formula, symmetry, case, theory, remark, result
MgO, Fm-3m, "Au on Mg's site, charge -1, no free-carrier scattering, 1e20 defects/cm³", r²SCAN + T-matrix and Boltzmann transport, this method missed its lab check on dopants that give free carriers; the defect's scattering is probably a little low, mean phonon-defect scattering rate from the force-constant change alone (2 THz) 1.0 ns⁻¹; mean phonon-defect scattering rate from the force-constant change alone (3 THz) 5.3 ns⁻¹; mean phonon-defect scattering rate from the force-constant change alone (4 THz) 84 ns⁻¹; mean phonon-defect scattering rate from the force-constant change alone (6 THz) 73 ns⁻¹; mean phonon-defect scattering rate from the force-constant change alone (8 THz) 130 ns⁻¹; mean phonon-defect scattering rate from the force-constant change alone (12 THz) 190 ns⁻¹
GaInZnO₄, "R3m, no. 160", "Co atom occupying an In lattice site, ordered host, 1×10²⁰ defects per cm³ in charge state 0", r²SCAN + T-matrix and Boltzmann transport, "this method missed its lab check; the real, disordered material conducts heat much less well", mean phonon-defect scattering rate from the force-constant change alone (0.5 THz) 0.0048 ns⁻¹; mean phonon-defect scattering rate from the force-constant change alone (1 THz) 0.076 ns⁻¹; mean phonon-defect scattering rate from the force-constant change alone (1.5 THz) 0.41 ns⁻¹; mean phonon-defect scattering rate from the force-constant change alone (2 THz) 1.3 ns⁻¹; mean phonon-defect scattering rate from the force-constant change alone (3 THz) 27 ns⁻¹; mean phonon-defect scattering rate from the force-constant change alone (4 THz) 33 ns⁻¹